Calculated properties

With r2SCAN+rVV10, we obtain for a (11-20)-oriented ordered CrTa0.5Nb0.5C2 surface in R-3m (film 7.7 angstroms in thickness) (remark: doubtful: it includes the strain energy of another functional's geometry) a surface energy of 3.7 J/m2.

With HSE06, we obtain for a (10-11)-oriented YAlSi2 surface in P-3m1 (film 16.9 angstroms in thickness) (remark: doubtful: it includes the strain energy of another functional's geometry) a surface energy of 1.4 J/m2.

With PET-OMat-S (machine-learned potential), we obtain for the (001) surface of Pd8AuIn2 in Immm (12.0 Å film) a surface energy of 1.3 J/m2.

With PBEsol, we obtain for a (11-20)-oriented ordered In0.6Al0.4P0.2Sb0.8 surface in R3m (film 4.4 angstroms in thickness) a surface energy of 0.4 J/m2.

Calculations on the (001) surface of MnCo8 in I4/mmm (6.9 Å film) with vdW-DF2 (remark: doubtful: it includes the strain energy of another functional's geometry) yield a surface energy of 1.9 J/m2.

Calculations on a (100)-oriented YScGa surface in P4/nmm (film 10.6 angstroms in thickness) with r2SCAN+D3(BJ)+SOC (remark: doubtful: it includes the strain energy of another functional's geometry) yield a surface energy of 1.5 J/m2.

Calculations on a (100)-oriented La5SnTe4 surface in I4/m (film 10.2 angstroms in thickness) with mBEEF (remark: doubtful: it includes the strain energy of another functional's geometry) yield a surface energy of 0.6 J/m2.

Calculations on the (100) surface of CdHg2S3 in I-4m2 (8.3 Å film) with PBEsol yield a surface energy of 0.3 J/m2.

Calculations on a (10-10)-oriented HfPdAs surface in P-62m (film 17.2 angstroms in thickness) with HSE06 (remark: doubtful: it includes the strain energy of another functional's geometry) yield a surface energy of 1.6 J/m2.

With r2SCAN, we obtain for a (110)-oriented Mg8Pt2Ni surface in C2/m (film 12.8 angstroms in thickness) a surface energy of 1.1 J/m2.

Calculations on a (110)-oriented Pt5Cu surface in P4/mmm (film 5.8 angstroms in thickness) with r2SCAN yield a surface energy of 2.1 J/m2.

With r2SCAN, we obtain for a (11-20)-oriented InBP2 surface in R3m (film 3.6 angstroms in thickness) a surface energy of 0.2 J/m2.

With EAM (force field), we obtain for a (110)-oriented FeNi5 surface in P4/mmm (film 10.4 angstroms in thickness) a surface energy of 1.8 J/m2.

With r2SCAN, we obtain for a (100)-oriented CaMg2Cu2 surface in I4/mmm (film 4.2 angstroms in thickness) a surface energy of 0.9 J/m2.

Calculations on a (010)-oriented K2CdO2 surface in Pbcn (film 6.1 angstroms in thickness) with LDA yield a surface energy of 0.9 J/m2.

Calculations on a (101)-oriented V4WIr5 surface in P4/mmm (film 10.8 angstroms in thickness) with HSE06 (remark: doubtful: it includes the strain energy of another functional's geometry) yield a surface energy of 2.9 J/m2.

With rev-vdW-DF2, we obtain for the (110) surface of MoIr2Al in P4/mmm (4.0 Å film) (remark: doubtful: it includes the strain energy of another functional's geometry) a surface energy of 2.9 J/m2.

Calculations on a (10-10)-oriented In2AlN3 surface in P-3m1 (film 10.9 angstroms in thickness) with PET-OMat-S (machine-learned potential) yield a surface energy of 1.6 J/m2.

With HSE06, we obtain for a (001)-oriented Cu2RhSe4 surface in P2/m (film 5.7 angstroms in thickness) (remark: doubtful: it includes the strain energy of another functional's geometry) a surface energy of 0.5 J/m2.

Calculations on a (001)-oriented HfZr2C3 surface in I4/mmm (film 13.9 angstroms in thickness) with SevenNet-l3i5 (machine-learned potential) yield a surface energy of 1.9 J/m2.

Calculations on the (100) face of dicopper oxide (Cu2O) in Cmcm (film 3.7 angstroms in thickness) with MACE-MPA-0 (machine-learned potential) yield a surface energy of 0.6 J/m2.

Calculations on a (11-20)-oriented ScSnO2 surface in R-3m (film 8.0 angstroms in thickness) with HSE06 (remark: doubtful: it includes the strain energy of another functional's geometry) yield a surface energy of 1.0 J/m2.

Calculations on a (101)-oriented RhPd4Zn5 surface in P4/mmm (film 8.9 angstroms in thickness) with PET-OMAD-S (machine-learned potential) yield a surface energy of 1.9 J/m2.

Calculations on the (001) surface of In3Ga2Te5 in I4/mmm (15.0 Å film) with HSE06 (remark: doubtful: it includes the strain energy of another functional's geometry) yield a surface energy of 0.2 J/m2.